Calculated properties

At the r2SCAN-D4/SMD//B3LYP-D4 with no outer waters level, the reaction [Cu(H₂O)₄]⁺ + C₃H₄N₂ ⇌ [Cu(C₃H₄N₂)(H₂O)₃]⁺ + H₂O in aqueous solution (ligand, in any protonation state: pyrazole) (remark: the same calculation in ωB97M-V/SMD missed its lab check; the method's mean absolute error on like measurements is 8.8 log units) shows a log stability constant (log₁₀ K) at 25 °C of 7.3.

At the optB88-vdW//r2SCAN+rVV10 level, the reaction [C2F3O2]* + HfCp(NMe2)3 → NMe2* + [C2F3O2]Hf(C5H5)(NMe2)2* (HfCp(NMe2)3 = (cyclopentadienyl)tris(dimethylamido)hafnium) at a full inhibitor layer of CF3COOH (bound by CF3COOH → C2O2F3* + ½ H2; 6.3 per nm²), less one molecule per cell, on Ru(0001) (clean surface) (1.57 nm² of surface per supercell) (remark: not checked against measurements; from a constrained structure, not a true saddle) shows an energy of the transition state with respect to the separated reactants of 3.61 eV.

At the LC-ωPBE-D3(BJ)/SMD//B3LYP-D4 level, the aqueous cleavage of the Si-Si bond of Si(SiH3)(CH3)(OH)-SiH3 (a cluster model of silicon with carbon) by water (competing direct path, no adduct formed, not the lowest path found, 3 extra explicit waters, pure water) (remark: this method missed its lab check) shows an overall free-energy barrier ΔG‡ (25 °C, largest climb from the reactants or any earlier minimum) of 122.7 kJ mol⁻¹.

According to RPBE//rev-vdW-DF2, the reaction SiH2OH* → SiH2* + OH* on Si-terminated tetragonal MoSi2(112) has an energy barrier for the surface reaction from the adsorbed initial state of 0.08 eV.

At the r2SCAN+rVV10 level, a reconstruction of the clean β-phase Ga₂O₃ (010) face, after HCl adsorption (5.1 molecules nm⁻²) (periodic surface cell, 1.37 nm² in area) (remark: a rebuilt layer, which a real surface needn't reach) shows an E_vac(modified) − E_vac(unmodified), each relative to the potential deep in the slab of -0.31 eV.

According to LAK on r2SCAN geometries, an O atom (bonded to 2 Ga and 1 Zn at 1.84 to 2.12 Å) in a-GaZnO (Ga:Zn = 1:1) (pristine, quenched model 2) (remark: such values missed their lab check; a learned potential made the glass) has a ¹⁷O NMR quadrupolar coupling parameter C_Q of 5.44 MHz.

At the ωB97M-V//ωB97X-D3(BJ) level, gas-phase fragmentation of the MoOCl₄⁻ anion to O⁻ and neutral MoCl₄ (remark: not checked against measurements; unsure, as CCSD(T) disagrees) shows a dissociation energy D_0 of 7.51 eV.

According to HSE06, an Ag interstitial defect (Agᵢ) in 4H-carborundum (total magnetic moment 1 μB for q = 0 and 0 μB for q = -1, metastable configuration at q = 0) (remark: one charge is never the lowest (negative U); such values missed their lab check) has a reorganization energy in charge state 0, from the optimized geometry of charge state -1 of 0.43 eV, an electron–phonon coupling strength (Huang–Rhys factor) in charge state 0, from the geometry of charge state -1 of 7.1, an effective phonon energy ħΩ in charge state 0, along the 0/-1 configuration coordinate of 54 meV, a reorganization energy in charge state -1, from the optimized geometry of charge state 0 of 0.40 eV, an electron–phonon coupling strength (Huang–Rhys factor) in charge state -1, from the geometry of charge state 0 of 6.4 and an effective phonon energy ħΩ in charge state -1, along the 0/-1 configuration coordinate of 56 meV.

According to PBEsol, Zn₃Ni₂Ca in P6/mmm (r2SCAN-optimized geometry) has a ρλ along the a axis at constant λ of 15.9 ×10⁻¹⁶ Ω m², a c-axis ρ₀λ figure of merit in the constant-mean-free-path approximation of 7.88 ×10⁻¹⁶ Ω m² and a product of bulk resistivity and electron mean free path ρ_0λ (constant λ, conductivity averaged over directions) of 11.9 ×10⁻¹⁶ Ω m².

At the r2SCAN+rVV10 level, a wurtzite Zn₀.₆₇Mg₀.₃₃O(0001) film sandwiched between Ti-terminated TiN(111) electrodes under short-circuit conditions (8 cation monolayers, zigzag-chain minority-cation order, rs-TiN epitaxially strained to the film, single-domain state) (remark: not checked against measurements; the electrode is strained by up to 6.1%; an interface reacted; carriers spilled into the film in r2SCAN+rVV10, so barriers and fields reflect a pinned band edge, not the interface) shows an out-of-plane electric field E_z inside the film (negative if antiparallel to P) of 9.0 MV/cm.

At the r2SCAN+rVV10 level, the reaction Si3H8(g) → SiH(SiH3)2* + H* (dissociative adsorption) at neighbouring atoms of two dimers in one row (bare Ge and bare Ge) on clean Ge(001)-(2×1) (slab model with a 2.56 nm² lateral cell) shows a difference in zero-point energy between the transition state and the adsorbed state of -0.08 eV, a ZPE(TS) − ZPE(separated reactants) of -0.07 eV, a ZPE shift of the initial-state adsorption energy (before reaction) of 0.01 eV and a change in the product's energy relative to the separated reactants on including ZPE of 0.02 eV.

According to r2SCAN+rVV10, a gain peak (mostly the symmetric C-H stretch of CH3 bonded to N) in the infrared difference spectrum (after less before, reacting groups only, field normal to the surface, 20 cm-1 line width) of the step O-H* + Hf(NEtMe)4 → O-Hf(NEtMe)3* + HNEtMe on a-SiO₂ with 4.1 surface OH sites per nm² (computational cell 1.5 nm² in area) (remark: such values missed their lab check in r2SCAN+rVV10; one small patch, and a learned potential made the glass; the product may have lower forms) has a harmonic frequency of 2953 cm⁻¹.

At the LAK on r2SCAN geometries level, an O atom (neighbours Ga at 1.80 Å (which has 3 O), Ga at 2.04 Å (5 O), Ga at 2.09 Å (5 O); 2.95 Å from the defect) at an O vacancy (charge +1; the missing O was bonded to 3 Ga and 1 Zn; nearest metals Ga at 1.6 Å, Ga at 1.9 Å, Zn at 2.6 Å, Ga at 2.8 Å and Ga at 3.6 Å) in a-GaZnO (Ga:Zn = 5:1) (remark: not checked against measurements; a learned potential made the glass; this form is never the stable one in HSE06) shows a Fermi contact coupling A_iso of ¹⁷O of -41.2 MHz, a ¹⁷O hyperfine tensor eigenvalue closest to zero of -19.8 MHz, an oxygen-17 principal hyperfine parameter A of intermediate magnitude of -20.9 MHz and a ¹⁷O hyperfine principal value (largest in magnitude) of -82.9 MHz.

According to rev-vdW-DF2, Rh–CH₃NC(CH₃)NCH₂ bond cleavage in adsorbed Rh(CH₃NC(CH₃)NCH₂) on Rh(111), with both fragments staying adsorbed has a transition-state Rh–N bond length for the bond being broken of 2.91 Å, a rigid-slab imaginary frequency at the first-order saddle point, given as a positive number of 63 cm⁻¹, a transition-state net Bader charge of the adsorbate of -0.39 e and an E_ZPE(TS) − E_ZPE(IS) of -0.01 eV.

According to RPBE//r2SCAN+rVV10, the reaction NH3(g) → NH2* + H* (dissociative adsorption) at the two atoms of the upper terrace's last dimer (bare Si and bare Si) on Si(001)-(2×1):H surface with SB steps of the rebonded type, bare only at the reaction site (slab model with a 4.73 nm² lateral cell) (remark: r2SCAN+rVV10 missed its lab check on barriers) has a transition-state energy relative to the adsorbed state of 0.71 eV, an E_TS − E(separated reactants) of -0.13 eV and a ΔE‡_rev of 1.69 eV.

According to rev-vdW-DF2, OH/Ta(110), clean surface (coverage 0.81 per nm², reacted: split into O (on Ta) and H (on Ta), 1 O-H bond opened) (remark: the same calculation in r2SCAN+rVV10 missed its lab check; other products may be lower) has an adsorption energy with surface reaction, referenced to the gas-phase molecule (exothermic negative) of -6.64 eV.

At the PBEsol level, the band of the Ga-O stretch of OH bonded to Ga (one mode per cell) at the reacting site after the step H2O(g) → OH* + H* (at two bonded surface atoms (bare Ga and bare N)) on clean GaN(10-10) (computational cell 1.3 nm² in area) (remark: not checked against measurements; the product may have lower forms; rough, from few k-points) shows a total in-plane IR intensity per cell (both components added) of 10 km/mol.

At the CCSD(T)//ωB97X-D3(BJ) level, the gas-phase ion-pair formation e⁻ + OiPr → Me2CO⁺ + H⁻ + e⁻ (parent molecule: isopropoxyl radical) (remark: not checked against measurements) shows a 0 K thermochemical threshold energy of 9.38 eV.

According to RPBE//r2SCAN+rVV10, the reaction Al* + 3 F* + 2 H(Me2amd)(g) → Al vacancy + AlF(Me2amd)2(g) + 2 HF(g) (Me2amd = N,N'-dimethylacetamidinate) at a top Al atom (originally bonded to 2 O and 2 F) on a-Al₂O₃ with 7.2 F/nm² (periodic surface cell, 1.11 nm² in area) (remark: r2SCAN+rVV10 missed its lab check on which materials etch; one patch of a glass that a learned potential made; the surface is metastable, as it has a lower form) has an overall ΔE per removed atom of 2.28 eV.

At the PBE0-D3(BJ)//ωB97X-D3(BJ) level, the dissociative attachment of a free electron to SiFCl (gas phase, products SiCl⁻ and F) (remark: not checked against measurements) shows a 0 K thermochemical threshold energy of 4.83 eV.

At the vdW-DF2 level, acetic acid adsorbed on θ-TaN(0001), with a full layer of NH in the places of the next N (molecularly adsorbed at 1.12 per nm²) (remark: not checked against measurements; an idealized termination) shows an adsorption energy (negative if bound) of -0.37 eV.

At the LAK with a full core hole on r2SCAN geometries level, an O atom (of a hydroxyl; neighbours Ga at 1.84 Å (which has 4 O), In at 2.12 Å (5 O); H at 1.042 Å; 1.04 Å from the defect) at interstitial H (charge +1; as a hydroxyl; nearest metals Ga at 2.3 Å, In at 2.7 Å, In at 2.8 Å, Ga at 2.8 Å and In at 3.0 Å) in glassy InGaZnO₄ (broadening = 1 eV, energy calibrated to expt. ZnO peak) (remark: not checked against measurements; a learned potential made the glass) shows an O K-edge absorption intensity at the top of peak 1 of 2 (as a cross section) of 0.88 Mb and an O K-edge XAS intensity at the top of peak 2 of 2 (as a cross section) of 1.47 Mb.

At the HSE06 on r2SCAN geometries level, a Ga atom (with a share of the trapped electrons; neighbours O at 1.86, 1.87 and 1.96 Å; nearest metal Zn at 2.47 Å; 4.33 Å from the defect) at an O vacancy holding one H (charge -1; as H on metal; the missing O was bonded to 2 In and 2 Zn; nearest metals Zn at 2.0 Å, In at 2.1 Å, In at 2.3 Å, Zn at 2.4 Å and Ga at 2.7 Å) in amorphous multicomponent oxide with In, Ga and Zn cations in a mole ratio of 2:1:2 (remark: such values missed their lab check; a learned potential made the glass; it may ionize in a larger cell; metals trap two of the electrons, and in HSE06 such forms are almost never as stable as charge +1) shows a ⁷¹Ga C_Q of -28.6 MHz and a quadrupolar asymmetry parameter η_Q of 0.68.

According to rev-vdW-DF2, SiF₄ adspecies on the Si termination of NbSi₂(10-12) (remark: this method missed its lab check on binding energies) has a Gibbs free energy change on adsorption (harmonic) at 200 °C and 10 Pa of 0.85 eV, a Gibbs free energy change on adsorption (harmonic) at 300 °C and 10 Pa of 1.06 eV and a Gibbs free energy change on adsorption (harmonic) at 400 °C and 10 Pa of 1.26 eV.